{"compound": "ordered Cs0.5Rb0.5", "space_group": "P4/mmm", "system": "-3.6% biaxial strain in the (001) plane", "method": "SCAN", "remark": "doubtful: it relaxed to a cell whose proportions differ from the given one's by over 8%", "volume per atom [Å³/atom]": 105.8}
{"compound": "ScIn3O6", "space_group": "R3", "system": "+0.8% biaxial strain in the (0001) plane", "method": "PBE", "volume per atom [Å³/atom]": 13.0}